Computed values

hydroxylated (101) face of α-cristobalite SiO2 with 4.9 OH nm⁻² present as single silanols, band of the Ru-C stretch of CH2 bonded to C and Ru (mixed with the skeletal bend at C bonded to three C and Ru; 2 modes per cell) at the reacting site after the step O-H* + Ru(EtCp)(dmpd) → O-Ru(dmpd)* + EtCpH (dmpd = 2,4-dimethylpentadienyl), 1.6 nm² supercell by rev-vdW-DF2 (remark: such values missed their lab check in r2SCAN+rVV10; the product may have lower forms) → harmonic wavenumber (intensity-weighted mean) 472 cm-1
bare Mo(110) surface, band of the antisymmetric Co-C stretch of CH bonded to two C and Co (one mode per cell) at the reacting site after the step CoCp(CO)2 → Co(C5H5)(CO)* + CO*, 1.1 nm² supercell by r2SCAN+rVV10 (remark: such values missed their lab check in r2SCAN+rVV10; the product may have lower forms) → harmonic wavenumber 364 cm-1, harmonic wavenumber with D in place of H 345 cm-1